DFT results

compound & system & functional & remark & ΔE_seg for the most stable segregation site, bulk Cu substitutional reference (negative = attractive) [eV] \\
\hline
Mg at the fcc Cu Σ17(410)[001] symmetric tilt grain boundary & 1 solute atom per 0.79 nm² & RPBE & the same calculation in r2SCAN missed its lab check & -0.85 \\